An O atom (bonded to 1 In, 1 Ga and 1 Zn; 2.84 Å from the defect) at an O vacancy with one H 2.9 Å away (charge -1; as H on metal; the missing O was bonded to 1 Ga and 2 Zn; the metals nearest to the vacant site are Ga at 1.5 Å, Zn at 1.7 Å, Zn at 1.8 Å, Zn at 2.7 Å and Ga at 3.3 Å) in amorphous In-Ga-Zn oxide (In:Ga:Zn = 1:3:6) was studied in LAK on r2SCAN geometries (remark: such values missed their lab check; a learned potential made the glass; metals trap two of the electrons, and in HSE06 such forms are almost never as stable as charge +1), where its ¹⁷O NMR quadrupolar coupling parameter C_Q equals 4.48 MHz.
Within HSE06 on r2SCAN geometries, an O atom (bonded to 2 In and 1 Ga; 2.99 Å from the defect) at an O vacancy holding one H (charge +1; as H on metal; the missing O was bonded to 2 Ga and 1 Zn; nearest metals Ga at 1.8 Å, Zn at 1.9 Å, Ga at 2.8 Å, Ga at 3.2 Å and In at 3.5 Å) in amorphous mixed oxide of indium, gallium and zinc in the atomic proportions 10:1:1 (remark: such values missed their lab check; a learned potential made the glass) is found to have a ¹⁷O NMR quadrupolar coupling parameter C_Q of 4.41 MHz.
An O atom (bonded to 2 In and 1 Zn; 3.71 Å from the defect) at an O vacancy (charge 0; the missing O was bonded to 1 In and 3 Zn; nearest metals In at 1.8 Å, Zn at 1.9 Å, Zn at 2.1 Å, Zn at 2.7 Å and Zn at 3.7 Å) in amorphous In-Ga-Zn oxide (In:Ga:Zn = 5:1:6) was studied in LAK on r2SCAN geometries (remark: such values missed their lab check; a learned potential made the glass; the sign means little, as η is near 1), where its ¹⁷O NMR quadrupolar coupling parameter C_Q equals -4.39 MHz.
An O atom (bonded to 1 In and 3 Zn; to 1 In and 2 Zn without the defect; 3.93 Å from the defect) at interstitial H (charge +1; as a hydroxyl; nearest metals Zn at 2.2 Å, Zn at 2.3 Å, Zn at 2.5 Å, Zn at 2.7 Å and Zn at 2.7 Å) in a-In-Zn-O (cation ratio In:Zn = 1:3) was studied in r²SCAN (remark: such values missed their lab check; a learned potential made the glass), where its ¹⁷O NMR quadrupolar coupling parameter C_Q equals 3.62 MHz and its quadrupole asymmetry parameter η equals 0.09.
An O atom (bonded to 4 In; 3.15 Å from the defect) at interstitial H (charge -1; as H on metal; nearest metals In at 1.9 Å, In at 1.9 Å, In at 3.1 Å, In at 3.3 Å and Zn at 3.4 Å) in a-In-Zn-O (cation ratio In:Zn = 5:1) was studied in LAK on r2SCAN geometries (remark: such values missed their lab check; a learned potential made the glass; usually not the lowest form at this charge), where its ¹⁷O NMR quadrupolar coupling parameter C_Q equals -2.15 MHz.
An O atom (bonded to 3 Ga; 3.64 Å from the defect) at an O vacancy holding two H (charge +2; as one H on metal and a hydroxyl; the missing O was bonded to 3 Ga; nearest metals Ga at 1.6 Å, Ga at 2.6 Å, Ga at 3.0 Å, Ga at 3.3 Å and Ga at 3.3 Å) in amorphous Ga-Zn oxide (Ga:Zn = 5:1) was studied in r²SCAN (remark: such values missed their lab check; a learned potential made the glass), where its ¹⁷O NMR quadrupolar coupling parameter C_Q equals 5.68 MHz and its quadrupole asymmetry parameter η equals 0.12.
An O atom (bonded to 1 In and 3 Zn at 1.97 to 2.09 Å) in amorphous In-Zn oxide (In:Zn = 1:5) (defect-free, quenched sample 6) was studied in HSE06 on r2SCAN geometries (remark: such values missed their lab check; a learned potential made the glass), where its ¹⁷O NMR quadrupolar coupling parameter C_Q equals -2.36 MHz.
An O atom (bonded to 2 In and 1 Ga; 3.14 Å from the defect) at an O vacancy (charge 0; the missing O was bonded to 1 In and 2 Ga; nearest metals In at 1.8 Å, Ga at 1.8 Å, Ga at 3.0 Å, Ga at 3.1 Å and Ga at 3.5 Å) in a-In-Ga-O (cation ratio In:Ga = 1:5) was studied in r²SCAN (remark: such values missed their lab check; a learned potential made the glass), where its ¹⁷O NMR quadrupolar coupling parameter C_Q equals -3.85 MHz and its quadrupole asymmetry parameter η equals 0.50.
Within r²SCAN, an O atom (bonded to 2 In and 2 Zn; 2.53 Å from the defect) at an O vacancy holding one H (charge +1; as H on metal; the missing O was bonded to 4 In and 1 Zn; nearest metals Zn at 2.1 Å, In at 2.3 Å, In at 2.3 Å, In at 2.5 Å and In at 2.7 Å) in a-In-Zn-O (cation ratio In:Zn = 2:1) (remark: such values missed their lab check; a learned potential made the glass; the sign means little, as η is near 1) is found to have a ¹⁷O NMR quadrupolar coupling parameter C_Q of -3.43 MHz and a quadrupole asymmetry parameter η of 0.95.
An O atom (bonded to 3 In and 1 Zn; 2.88 Å from the defect) at interstitial H (charge +1; as a hydroxyl; nearest metals In at 2.5 Å, In at 2.5 Å, In at 2.6 Å, In at 3.1 Å and Ga at 3.3 Å) in amorphous mixed oxide of indium, gallium and zinc in the atomic proportions 3:2:1 was studied in r²SCAN (remark: such values missed their lab check; a learned potential made the glass), where its ¹⁷O NMR quadrupolar coupling parameter C_Q equals -1.32 MHz and its quadrupole asymmetry parameter η equals 0.68.
An O atom (neighbours Ga at 1.83 Å (which has 4 O), In at 2.06 Å (5 O), In at 2.08 Å (6 O); 2.65 Å from the defect) at an O vacancy holding one H (charge -1; as H on metal; the missing O was bonded to 1 In, 1 Ga and 1 Zn; nearest metals Ga at 1.5 Å, Zn at 1.7 Å, In at 2.3 Å, Zn at 3.0 Å and Zn at 3.3 Å) in low-density amorphous structure of InGaZnO4 at 5.24 grams per cubic centimetre was studied in r²SCAN (remark: such values missed their lab check; a learned potential made the glass; it may ionize in a larger cell; metals trap two of the electrons, and in HSE06 such forms are almost never as stable as charge +1), where its ¹⁷O NMR quadrupolar coupling parameter C_Q equals 6.08 MHz and its quadrupole asymmetry parameter η equals 0.10.
An O atom (bonded to 2 In and 1 Ga at 1.83 to 2.11 Å) in amorphous In-Ga-Zn oxide (In:Ga:Zn = 2:1:1) (defect-free, quenched sample 8) was studied in r²SCAN (remark: such values missed their lab check; a learned potential made the glass), where its ¹⁷O NMR quadrupolar coupling parameter C_Q equals 4.88 MHz and its quadrupole asymmetry parameter η equals 0.48.
An O atom (bonded to 3 In and 1 Zn; 2.93 Å from the defect) at an O vacancy (charge 0; the missing O was bonded to 1 In and 2 Ga; nearest metals In at 1.3 Å, Ga at 1.8 Å, Ga at 2.4 Å, In at 3.3 Å and Zn at 3.5 Å) in amorphous mixed oxide of indium, gallium and zinc in the atomic proportions 2:3:1 was studied in r²SCAN (remark: such values missed their lab check; a learned potential made the glass), where its ¹⁷O NMR quadrupolar coupling parameter C_Q equals -2.89 MHz and its quadrupole asymmetry parameter η equals 0.47.
Within HSE06 on r2SCAN geometries, an O atom (bonded to 2 Ga and 1 Zn; 2.53 Å from the defect) at an O vacancy (charge 0; the missing O was bonded to 1 Ga and 3 Zn; nearest metals Zn at 1.5 Å, Zn at 1.6 Å, Zn at 1.9 Å, Ga at 1.9 Å and Zn at 3.7 Å) in a-Ga-Zn-O (cation ratio Ga:Zn = 1:1) (remark: such values missed their lab check; a learned potential made the glass) is found to have a ¹⁷O NMR quadrupolar coupling parameter C_Q of -5.27 MHz.
Within r²SCAN, an O atom (bonded to 1 In, 1 Ga and 2 Zn; 3.03 Å from the defect) at an O vacancy holding two H (charge 0; as two H on metals; the missing O was bonded to 2 In and 2 Zn; nearest metals In at 2.2 Å, In at 2.2 Å, Zn at 2.4 Å, Zn at 3.1 Å and Zn at 3.1 Å) in amorphous mixed oxide of indium, gallium and zinc in the atomic proportions 2:1:3 (remark: such values missed their lab check; a learned potential made the glass) is found to have a ¹⁷O NMR quadrupolar coupling parameter C_Q of 2.22 MHz and a quadrupole asymmetry parameter η of 0.61.
Within r²SCAN, an O atom (bonded to 2 In and 1 Ga at 1.87 to 2.15 Å) in amorphous mixed oxide of indium, gallium and zinc in the atomic proportions 1:4:1 (defect-free, quenched sample 6) (remark: such values missed their lab check; a learned potential made the glass) is found to have a ¹⁷O NMR quadrupolar coupling parameter C_Q of 5.88 MHz and a quadrupole asymmetry parameter η of 0.08.
An O atom (bonded to 3 Ga at 1.82 to 1.88 Å) in amorphous In-Ga oxide (In:Ga = 1:1) (defect-free, quenched sample 8) was studied in HSE06 on r2SCAN geometries (remark: such values missed their lab check; a learned potential made the glass), where its ¹⁷O NMR quadrupolar coupling parameter C_Q equals 5.60 MHz.
An O atom (bonded to 3 In and 1 Ga; 2.97 Å from the defect) at interstitial H (charge -1; as a hydroxyl; nearest metals In at 2.4 Å, Ga at 2.6 Å, In at 2.6 Å, In at 2.7 Å and In at 2.8 Å) in a-In-Ga-O (cation ratio In:Ga = 3:1) was studied in HSE06 on r2SCAN geometries (remark: such values missed their lab check; a learned potential made the glass; it may ionize in a larger cell; metals trap two of the electrons, and in HSE06 such forms are almost never as stable as charge +1), where its ¹⁷O NMR quadrupolar coupling parameter C_Q equals -2.53 MHz.
An O atom (bonded to 1 In, 1 Ga and 1 Zn; 3.17 Å from the defect) at an O vacancy holding one H (charge +1; as H on metal; the missing O was bonded to 2 In, 1 Ga and 1 Zn; nearest metals Ga at 1.6 Å, Zn at 2.1 Å, In at 2.4 Å, In at 2.5 Å and Ga at 3.2 Å) in amorphous mixed oxide of indium, gallium and zinc in the atomic proportions 4:1:1 was studied in LAK on r2SCAN geometries (remark: such values missed their lab check; a learned potential made the glass), where its ¹⁷O NMR quadrupolar coupling parameter C_Q equals 4.88 MHz.
An O atom (bonded to 4 In; to 3 In without the defect; 2.64 Å from the defect) at interstitial H (charge -1; as H on metal; nearest metals In at 2.0 Å, In at 2.1 Å, In at 2.4 Å, In at 2.8 Å and In at 3.3 Å) in amorphous In2O3 was studied in LAK on r2SCAN geometries (remark: such values missed their lab check; a learned potential made the glass; usually not the lowest form at this charge; the sign means little, as η is near 1), where its ¹⁷O NMR quadrupolar coupling parameter C_Q equals -2.98 MHz.
Within HSE06 on r2SCAN geometries, an O atom (bonded to 1 Ga and 2 Zn; 3.54 Å from the defect) at an O vacancy (charge 0; the missing O was bonded to 2 Ga and 2 Zn; nearest metals Zn at 2.1 Å, Ga at 2.2 Å, Ga at 2.2 Å, Zn at 2.3 Å and Ga at 3.5 Å) in a-Ga-Zn-O (cation ratio Ga:Zn = 2:1) (remark: such values missed their lab check; a learned potential made the glass) is found to have a ¹⁷O NMR quadrupolar coupling parameter C_Q of 5.46 MHz.
Within HSE06 on r2SCAN geometries, an O atom (bonded to 1 Ga and 2 Zn at 1.84 to 1.86 Å) in a-Ga-Zn-O (cation ratio Ga:Zn = 1:2) (defect-free, quenched sample 5) (remark: such values missed their lab check; a learned potential made the glass) is found to have a ¹⁷O NMR quadrupolar coupling parameter C_Q of 5.68 MHz.
An O atom (bonded to 1 Ga and 2 Zn; 3.03 Å from the defect) at an O vacancy (charge 0; the missing O was bonded to 1 In and 2 Zn; nearest metals Zn at 1.6 Å, Zn at 1.7 Å, In at 1.8 Å, Zn at 2.8 Å and In at 3.0 Å) in amorphous mixed oxide of indium, gallium and zinc in the atomic proportions 1:1:4 was studied in HSE06 on r2SCAN geometries (remark: such values missed their lab check; a learned potential made the glass), where its ¹⁷O NMR quadrupolar coupling parameter C_Q equals 4.54 MHz.
An O atom (bonded to 2 In and 2 Ga at 1.90 to 2.38 Å) in amorphous In-Ga oxide (In:Ga = 1:2) (defect-free, quenched sample 6) was studied in HSE06 on r2SCAN geometries (remark: such values missed their lab check; a learned potential made the glass), where its ¹⁷O NMR quadrupolar coupling parameter C_Q equals -2.36 MHz.
An O atom (bonded to 3 In and 1 Zn at 1.91 to 2.46 Å) in amorphous mixed oxide of indium, gallium and zinc in the atomic proportions 3:1:1 (defect-free, quenched sample 6) was studied in HSE06 on r2SCAN geometries (remark: such values missed their lab check; a learned potential made the glass; the sign means little, as η is near 1), where its ¹⁷O NMR quadrupolar coupling parameter C_Q equals 3.24 MHz.
An O atom (bonded to 2 In and 1 Ga; 3.01 Å from the defect) at interstitial H (charge -1; as H on metal; nearest metals Zn at 1.8 Å, In at 2.0 Å, Zn at 2.0 Å, Ga at 3.1 Å and Zn at 3.6 Å) in amorphous mixed oxide of indium, gallium and zinc in the atomic proportions 1:3:2 was studied in LAK on r2SCAN geometries (remark: such values missed their lab check; a learned potential made the glass; usually not the lowest form at this charge; includes a lasting rearrangement of the glass), where its ¹⁷O NMR quadrupolar coupling parameter C_Q equals 4.59 MHz.
An O atom (bonded to 3 In and 1 Zn; to 4 In and 1 Zn without the defect; 3.55 Å from the defect) at interstitial H (charge +1; as a hydroxyl; nearest metals In at 2.6 Å, In at 2.6 Å, In at 2.7 Å, In at 2.7 Å and In at 2.8 Å) in amorphous mixed oxide of indium, gallium and zinc in the atomic proportions 5:1:3 was studied in LAK on r2SCAN geometries (remark: such values missed their lab check; a learned potential made the glass), where its ¹⁷O NMR quadrupolar coupling parameter C_Q equals 2.88 MHz.
Within HSE06 on r2SCAN geometries, an O atom (bonded to 3 In and 1 Ga; 2.69 Å from the defect) at an O vacancy (charge +2; the missing O was bonded to 2 In and 2 Ga; nearest metals Ga at 2.3 Å, Ga at 2.3 Å, In at 2.4 Å, In at 2.4 Å and In at 3.6 Å) in a-In-Ga-O (cation ratio In:Ga = 2:1) (remark: such values missed their lab check; a learned potential made the glass) is found to have a ¹⁷O NMR quadrupolar coupling parameter C_Q of 2.74 MHz.
An O atom (bonded to 3 Ga; 2.55 Å from the defect) at an O vacancy (charge +2; the missing O was bonded to 3 Ga; nearest metals Ga at 2.4 Å, Ga at 2.5 Å, Ga at 2.7 Å, Ga at 3.1 Å and Ga at 3.7 Å) in Ga2O3 in the amorphous phase was studied in HSE06 on r2SCAN geometries (remark: such values missed their lab check; a learned potential made the glass; includes a lasting rearrangement of the glass), where its ¹⁷O NMR quadrupolar coupling parameter C_Q equals 6.83 MHz.
Within HSE06 on r2SCAN geometries, an O atom (bonded to 1 In, 1 Ga and 2 Zn; 2.56 Å from the defect) at an O vacancy with one H 4.3 Å away (charge -1; as H on metal; the missing O was bonded to 2 In and 2 Zn; the metals nearest to the vacant site are In at 1.7 Å, Zn at 1.9 Å, Zn at 2.0 Å, Zn at 2.6 Å and Zn at 3.3 Å) in amorphous mixed oxide of indium, gallium and zinc in the atomic proportions 1:1:2 (remark: such values missed their lab check; a learned potential made the glass; it may ionize in a larger cell; metals trap two of the electrons, and in HSE06 such forms are almost never as stable as charge +1; includes a lasting rearrangement of the glass) is found to have a ¹⁷O NMR quadrupolar coupling parameter C_Q of 2.27 MHz.
An O atom (bonded to 2 In and 1 Ga; 3.11 Å from the defect) at interstitial H (charge -1; as a hydroxyl; nearest metals Ga at 2.3 Å, Ga at 2.3 Å, Zn at 2.8 Å, Zn at 3.0 Å and In at 3.0 Å) in amorphous mixed oxide of indium, gallium and zinc in the atomic proportions 1:2:1 was studied in r²SCAN (remark: such values missed their lab check; a learned potential made the glass; metals trap two of the electrons, and in HSE06 such forms are almost never as stable as charge +1; includes a lasting rearrangement of the glass), where its ¹⁷O NMR quadrupolar coupling parameter C_Q equals 3.83 MHz and its quadrupole asymmetry parameter η equals 0.30.
An O atom (bonded to 4 Zn; 3.28 Å from the defect) at an O vacancy holding one H (charge +1; as H on metal; the missing O was bonded to 1 Ga and 2 Zn; nearest metals Ga at 1.8 Å, Zn at 1.9 Å, Zn at 2.4 Å, Zn at 3.3 Å and Zn at 3.6 Å) in amorphous Ga-Zn oxide (Ga:Zn = 1:5) was studied in r²SCAN (remark: such values missed their lab check; a learned potential made the glass), where its ¹⁷O NMR quadrupolar coupling parameter C_Q equals 2.60 MHz and its quadrupole asymmetry parameter η equals 0.41.